Calculations on a (102)-oriented surface of zinc metaborate (ZnB2O4) [I-4, no. 82] with DFT-r2SCAN yield a surface energy per unit area of 1.22 J/m2.
With DFT-r2SCAN, we obtain for a Si2 Ta3 Ti1(012) slab [F222, no. 22] a surface energy per unit area of 2.63 J/m2.
Calculations on the (010) surface of ZrGeSi [Cmcm] with DFT-PBEsol yield a surface energy per unit area of 1.86 J/m2.
Calculations on a Hf1 O4 Pb2(110) slab [P42/mbc, no. 135] with DFT-r2SCAN yield a surface energy per unit area of 0.35 J/m2.
With r2SCAN+rVV10, we obtain for the (31-1) surface of Ti5Fe2Ru8Sn2Si3 [C2/m] (no spin) a surface energy per unit area of 2.98 J/m2.
With DFT-r2SCAN, we obtain for the (001) surface of LaNi3Ge3 [P4/nmm] (no spin) a surface energy per unit area of 0.79 J/m2.
Calculations on an Ag1 Na2 Sb1(110) slab [Cmcm, no. 63] with r2SCAN+rVV10 yield a surface energy per unit area of 0.46 J/m2.
With DFT-r2SCAN, we obtain for a Ba8 Bi1 O24 W3 Zn4(111) slab [Pm-3m, no. 221] a surface energy per unit area of 1.21 J/m2.